Calculated properties

r²SCAN+rVV10 shifted to the HSE06 gap run on Tl2BiAsTe4 (space group P2/m) finished: refractive index at 589 nm at 6° to the c axis = 5.88, 589 nm index of refraction with vibration direction approximately normal to (100) = 6.35, n_b(589 nm) = 6.63